self-trapped-hole peroxide state (q = +2) in low-density amorphous InGaZnO4 (ρ = 5.53 g/cm³), on atoms within a few Å of an O site at the top of the valence band, originally bonded to Ga at 2.00 Å, Zn at 2.06 Å, In at 2.08 Å, In at 2.16 Å | HSE06 (relaxed in HSE06) (remark: a learned potential made the glass; not checked against measurements, and a related check on crystals missed; one site in one model; includes a lasting rearrangement of the glass) | (+2/0) transition level below the conduction band 1.91 eV | (+2/0) transition level above the valence band 0.74 eV